compound	space group	system	method	remark	result
adsorbed MoF6 on 4H-SiC(0001):OH with every surface Si site bearing one OH	-	molecularly adsorbed at 1.02 per nm²	HSE06-D3//r2SCAN+rVV10	not checked against measurements; the program warned about an electronic state; the gap nearly closes, so it's sensitive to the cell and method; an idealized termination	electronic adsorption energy ΔE_ads, exothermic negative -0.28 eV
In-Ga-Zn oxide (amorphous, 2:2:1 metal atomic ratio)	-	In atom (bonded to 5 O; 3.17 Å from the defect) at interstitial H (charge -1; as H on metal; nearest metals In at 1.7 Å, In at 3.1 Å, In at 3.2 Å, Ga at 3.4 Å and Ga at 3.5 Å)	HSE06 on r2SCAN geometries	such values missed their lab check, which had only other elements; a learned potential made the glass; usually not the lowest form at this charge; includes a lasting rearrangement of the glass	¹¹⁵In NMR quadrupolar coupling parameter C_Q -244 MHz
one Cr atom on free-standing pristine graphene	-	-	HSE06+rVV10 on r2SCAN+rVV10 geometries	the same calculation in r2SCAN+rVV10 missed its lab check	binding energy at the most stable site, relative to the free atom (positive = bound) 0.25 eV; saddle-point energy for passing through, measured from the free-atom limit 8.50 eV
Si dangling-bond site (backing atoms Si, Si, O) with incorporated fluorine in the vicinity of the interface of SiO2 with (001)-oriented Si	-	1.3 Å from interface 1 on the Si side	r2SCAN	one site in one model; the site was built around H, so may be tight; a lower structure may be missing; not checked against measurements	binding energy of F relative to a free F atom (positive if bound), charge state 0 before and after binding 6.33 eV; dissociation energy to release a free F atom with the Fermi level at the VBM of Si (positive if bound) 6.33 eV; energy required to remove F as a free atom with EF at the center of the Si bandgap 6.33 eV; F binding energy with respect to the isolated atom, Fermi energy at the conduction-band edge of Si (positive if binding is favourable) 6.33 eV
Bi2Pt3Se2	I213, cubic	relaxed using the r2SCAN functional	r2SCAN + SOC + Boltzmann transport with a constant mean free path	not checked against measurements	orbital contribution to the transverse MR ratio (3-axis avg., B·λ = 100 T·nm) 1.4 %; orbital contribution to the transverse MR ratio (3-axis avg., B·λ = 1000 T·nm) 54 %; orbital LMR at B × MFP = 100 T nm (mean of three axes) 0.87 %; orbital LMR at B × MFP = 1000 T nm (mean of three axes) 18 %
gaseous Si(allyl)F3	-	name: (allyl)trifluorosilane	ωB97M-V//ωB97X-D3(BJ)	not checked against measurements; the ion is at best metastable	EA (adiabatic) -0.72 eV; vertical detachment energy of the anion 2.46 eV
Si-I	-	substitutional Y dopant (Y(Si)), charge 0, spin 1/2, about C1 symmetry, nucleus: Si with 4 Si at 2.32 to 2.37 Å, 2.32 Å from the atom with the most spin	PBEsol on HSE06 geometries	sensitive to the k-mesh; the isotropic part lacks core polarization	isotropic hyperfine interaction with the ²⁹Si nucleus -37.9 MHz; axial spin-dipolar term b of the ²⁹Si A-tensor (A∥ = a_iso + 2b) -1.62 MHz
In-Ga-Zn oxide (amorphous, 10:1:1 metal atomic ratio)	-	metal with a share of the trapped electrons at an O vacancy holding one H (charge -1; with two electrons trapped on metals)	HSE06 on r2SCAN geometries	such values missed their lab check, which had only other elements; a learned potential made the glass; most sites may ionize in a larger cell; some sites include a lasting rearrangement of the glass; most sites are probably less stable than at charge +1	average absolute ¹¹⁵In quadrupole coupling constant C_Q over 11 sites occupied by In 257 MHz; lowest absolute value of C_Q(¹¹⁵In) across 11 sites occupied by indium 102 MHz; unsigned quadrupolar coupling C_Q of the ¹¹⁵In nucleus, greatest value among 11 sites where the species is In 503 MHz; variability (1 SD) in the magnitude of the ¹¹⁵In QCC (C_Q) across 11 In-occupied sites 111 MHz; mean magnitude of the ¹¹⁵In quadrupolar coupling constant C_Q over the 3 sites coordinated by 3 O 154 MHz; mean magnitude of the ¹¹⁵In quadrupolar coupling constant C_Q over the 6 sites coordinated by 4 O 274 MHz
Pt2Li	Fd-3m, cubic	relaxed using the r2SCAN functional	PBEsol	-	vF (Fermi-surface average) 7.86 ×10⁵ m/s
wurtzite AlN with Dy on 4.17% of the cation sites	-	stress-free, one quasi-random Al46Dy2N48 cell, single domain	LDA	not checked against measurements	piezoelectric tensor element e33 1.70 C/m2; piezoelectric tensor element e31 -0.68 C/m2; piezoelectric tensor element e15 -0.38 C/m2; piezoelectric modulus e31,f of a laterally clamped film -1.26 C/m2
a-InGaZnO4 (cooling rate 270 K/ps)	-	O atom (bonded to 1 In, 1 Ga and 2 Zn; 3.94 Å from the defect) at interstitial H (charge +1; as a hydroxyl; nearest metals Zn at 2.3 Å, Zn at 2.4 Å, Ga at 2.5 Å, Ga at 2.8 Å and In at 3.2 Å)	HSE06 on r2SCAN geometries	such values missed their lab check; a learned potential made the glass	¹⁷O NMR quadrupolar coupling parameter C_Q 3.94 MHz
bixbyite In2O3	Ia-3, cubic	F–F defect pair (F(O)–F(i)), lowest-energy configuration for each charge state	HSE06	not checked against measurements	relaxation volume ΔV_rel of the 0 charge state 7.5 Å³; lower bound over defect orientations of the formation energy change per unit tensile biaxial strain in the (001) plane, defect charge 0 -106 meV/%; upper bound over defect orientations of the formation energy change per unit tensile biaxial strain in the (001) plane, defect charge 0 -68 meV/%; lowest slope of formation energy vs. tensile strain among defect orientations, uniaxial stress along [110], charge 0 -61 meV/%; dE_f/dε for uniaxial stress ∥ [110] (ε > 0 in tension, q = 0, max. over orientations) 3 meV/%